{"formula": "3C-SiC", "sg": "F-43m", "case": "Au substituting for Si, 3C polytype, charge +2, spin 1/2, about C3v symmetry, nucleus: Au with 4 C at 2.09 to 2.10 Å, part of the defect, 2.1 Å from the atom with the most spin", "xc": "PBEsol on HSE06 geometries", "remark": "transition-metal guests' couplings missed their lab check; the orbital term is left out, and may be large", "isotropic hyperfine parameter a for ¹⁹⁷Au [MHz]": -30.7, "¹⁹⁷Au anisotropic hyperfine coupling b (A∥ = a + 2b) [MHz]": 20.2}